First-principles data

Formula, Space group, System, Method, Remark, Result, lab value
β-silicon nitride, -, "Se atom occupying a Si lattice site, site fraction 1/12", HSE06, -, theoretical maximum bandgap in the neighbourhood of the Fermi energy 2.395 eV; theoretical highest occupied to lowest unoccupied eigenvalue gap 2.395 eV, undoped Si3N4 (amorphous): band gap 5.0 eV (approximate value)
CuLaS₂, "P2₁/c, monoclinic", "Te atom occupying a S lattice site (3-fold site), site fraction 1/16", HSE06, doubtful: it includes the strain energy of another functional's geometry, substitutional energy 1.0 eV, -
AsCo₅Cr, "P4/mmm, tetragonal", -, WC, doubtful, DOS near E_F (about ±0.4 eV) 1.050 states/eV per atom; spin polarization near the Fermi level -46.38 %; maximum site-projected spin moment 1.147 Bohr magnetons, -
Hf₄S₃Se₄Te, "Pm, monoclinic", "neutral missing S atom (site 2 of 3), 24 atoms per supercell, pure elements as reference", HSE06+D3(BJ), doubtful: it includes the strain energy of another functional's geometry, formation enthalpy 5.1 eV, -
V7W6, R-3m, -, PET-OMat-S (machine-learned potential), -, modulus of rigidity (Hill average) 87.33 GPa; modulus of elasticity (Hill average) 232.8 GPa; elastic constant C11 353.5 GPa; elastic constant C12 170.2 GPa; elastic constant C13 170.4 GPa; elastic constant C33 358.8 GPa, -
Ga₂PdPtZr₂(11-20) surface, "P-6m2, hexagonal", t_film = 11.2 Å, optPBE-vdW, -, DOS near E_F (about ±0.2 eV) 0.715 states/eV per atom, -
In₂S₄Te, "I4/m, tetragonal", -, PBEsol, doubtful, orientationally averaged effective hole mass (harmonic average) 2.144 m₀, -
B₃P₂Sb, "Imm2, orthorhombic", "Ga atom occupying a B lattice site (next to 3 P and 1 Sb), site fraction 1/27", PET-MAD-S 1.6+D3(BJ) (machine-learned potential), -, substitutional energy 0.9 eV, -
B₂CoMn(010) surface, "Pmc2₁, orthorhombic", t_film = 11.9 Å, HSE06, doubtful: it includes the strain energy of another functional's geometry, specific surface energy 1.0 J/m2, -
Cu₂SnTe₃(100) surface, "Imm2, orthorhombic", t_film = 8.6 Å, r2SCAN, -, specific surface energy 0.4 J/m2, -
GeMgV(100) surface, "P4/nmm, tetragonal", t_film = 3.8 Å, PBEsol, -, work function Φ 3.9 eV, -
IrB (iridium monoboride), "P-6m2, hexagonal", "(11-20) surface, t_film = 4.5 Å", SOGGA, -, DOS near E_F (about ±0.2 eV) 0.630 states/eV per atom, -